a-InGaZnO₄, O atom (bonded to 1 Ga and 2 Zn; to 1 In, 1 Ga and 2 Zn without the defect; 3.03 Å from the defect) at interstitial H (charge -1; as H on metal; nearest metals Zn at 1.7 Å, Zn at 1.7 Å, Ga at 2.2 Å, In at 2.8 Å and In at 3.0 Å) | r2SCAN (remark: not checked against measurements; a learned potential made the glass; usually not the lowest form at this charge; without the cell's charged background, about 0.2 eV higher per unit of positive charge; with the core hole its sign may differ) | initial-state O 1s binding-energy shift (relative to its element's mean in the defect-free film) -0.14 eV | initial-state O 1s binding-energy shift (relative to the same atom without the defect) -0.14 eV